{"compound": "Ru₃Al₂B₂", "space_group": "Cmmm", "system": "r2SCAN structure, axes c < a < b", "method": "LAK + Boltzmann transport with a constant mean free path", "remark": "the same calculation in r2SCAN missed its lab check", "apparent carrier density from the size of the mean Hall coefficient at 295 K [×10²² cm⁻³]": 23.8, "Hall mobility at 295 K per nm of mean free path [cm²/(V s)]": 0.176}
{"compound": "A15 V3Sb", "space_group": "Pm-3n", "system": "r2SCAN structure", "method": "HSE06 + Boltzmann transport with a constant mean free path", "remark": "the same calculation in r2SCAN missed its lab check; this method found a gap on its coarse mesh, which may be false", "apparent carrier density from the size of the mean Hall coefficient at 295 K [×10²² cm⁻³]": 0.513, "Hall mobility at 295 K per nm of mean free path [cm²/(V s)]": 2.61}
{"compound": "YIr2Si2", "space_group": "I4/mmm", "system": "r2SCAN structure", "method": "PBEsol + Boltzmann transport with a constant mean free path", "remark": "the same calculation in r2SCAN missed its lab check", "apparent carrier density from the size of the mean Hall coefficient at 295 K [×10²² cm⁻³]": 1.63, "Hall mobility at 295 K per nm of mean free path [cm²/(V s)]": 2.33}
{"compound": "Hf3Te2", "space_group": "I4/mmm", "system": "r2SCAN structure", "method": "PBEsol + Boltzmann transport with a constant mean free path", "remark": "the same calculation in r2SCAN missed its lab check; without dispersion, so weakly bound layers or chains may lie too far apart; so anisotropic that a polycrystal's value can lie far from the mean", "apparent carrier density from the size of the mean Hall coefficient at 295 K [×10²² cm⁻³]": 2.64, "Hall mobility at 295 K per nm of mean free path [cm²/(V s)]": 0.867}
{"compound": "ScRuP", "space_group": "P-62m", "system": "r2SCAN structure", "method": "LAK + Boltzmann transport with a constant mean free path", "remark": "the same calculation in r2SCAN missed its lab check; so anisotropic that a polycrystal's value can lie far from the mean", "apparent carrier density from the size of the mean Hall coefficient at 295 K [×10²² cm⁻³]": 0.364}
{"compound": "LaPtGe", "space_group": "I4₁md", "system": "r2SCAN structure", "method": "HSE06 + Boltzmann transport with a constant mean free path", "remark": "the same calculation in r2SCAN missed its lab check", "apparent carrier density from the size of the mean Hall coefficient at 295 K [×10²² cm⁻³]": 2.69, "Hall mobility at 295 K per nm of mean free path [cm²/(V s)]": 1.06}
{"compound": "Pt₂Ga₃", "space_group": "P3̄m1", "system": "r2SCAN structure", "method": "PBEsol + Boltzmann transport with a constant mean free path", "remark": "the same calculation in r2SCAN missed its lab check", "apparent carrier density from the size of the mean Hall coefficient at 295 K [×10²² cm⁻³]": 0.904, "Hall mobility at 295 K per nm of mean free path [cm²/(V s)]": 4.02}
{"compound": "NbReSi", "space_group": "P-62m", "system": "r2SCAN structure", "method": "HSE06 + Boltzmann transport with a constant mean free path", "remark": "the same calculation in r2SCAN missed its lab check; so anisotropic that a polycrystal's value can lie far from the mean", "apparent carrier density from the size of the mean Hall coefficient at 295 K [×10²² cm⁻³]": 2.53, "Hall mobility at 295 K per nm of mean free path [cm²/(V s)]": 1.27}
{"compound": "NaSnS₂", "space_group": "R3̄m", "system": "r2SCAN structure", "method": "PBEsol + Boltzmann transport with a constant mean free path", "remark": "the same calculation in r2SCAN missed its lab check; the lattice has imaginary phonons at 295 K in one or more functionals; so anisotropic that a polycrystal's value can lie far from the mean", "apparent carrier density from the size of the mean Hall coefficient at 295 K [×10²² cm⁻³]": 5.01, "Hall mobility at 295 K per nm of mean free path [cm²/(V s)]": 0.622}
{"compound": "Lu₃Cu₄Si₄", "space_group": "Immm", "system": "r2SCAN structure, axes a < b < c", "method": "HSE06 + Boltzmann transport with a constant mean free path", "remark": "the same calculation in r2SCAN missed its lab check; so anisotropic that a polycrystal's value can lie far from the mean", "apparent carrier density from the size of the mean Hall coefficient at 295 K [×10²² cm⁻³]": 1.02, "Hall mobility at 295 K per nm of mean free path [cm²/(V s)]": 2.14}
{"compound": "Ta₃Ru₅B₂", "space_group": "P4/mbm", "system": "r2SCAN structure", "method": "HSE06 + Boltzmann transport with a constant mean free path", "remark": "the same calculation in r2SCAN missed its lab check; so anisotropic that a polycrystal's value can lie far from the mean", "apparent carrier density from the size of the mean Hall coefficient at 295 K [×10²² cm⁻³]": 0.188}
{"compound": "Li₇Pb₂", "space_group": "P3̄m1", "system": "r2SCAN structure", "method": "r2SCAN+SOC + Boltzmann transport with a constant mean free path", "remark": "the same calculation in r2SCAN missed its lab check; so anisotropic that a polycrystal's value can lie far from the mean", "apparent carrier density from the size of the mean Hall coefficient at 295 K [×10²² cm⁻³]": 0.689, "Hall mobility at 295 K per nm of mean free path [cm²/(V s)]": 3.12}